Calculated properties

## arupite (Ni3(PO4)2·8H2O)
r²SCAN+U+rVV10 results
largest local moment: 1.73 Bohr magnetons
magnetic polarization J: 0.00 T
energy by which FM order is favored over the best competing order: -2 meV per magnetic atom

## V3Cr3Ge2 [R32]
DFT (r2SCAN) results
remark: the magnetic order is undecided
largest local moment: 0.83 Bohr magnetons
magnetic polarization J: 0.07 T
absolute spin polarisation at the Fermi level: 31 %